| compound | case | functional | remark | ¹⁷O quadrupole coupling constant (C_Q) [MHz] |
|---|---|---|---|---|
| amorphous InGaZnO<sub>4</sub> with a low mass density of 5.24 g cm⁻³ | O atom (bonded to 2 In and 1 Zn; 3.95 Å from the defect) at interstitial H (charge -1; as a hydroxyl; nearest metals In at 2.4 Å, In at 2.5 Å, Zn at 2.6 Å, Zn at 2.8 Å and Ga at 3.1 Å) | HSE06 on r²SCAN geometries | such values missed their lab check; a learned potential made the glass; metals trap two of the electrons, and in HSE06 such forms are almost never as stable as charge +1; includes a lasting rearrangement of the glass | 6.16 |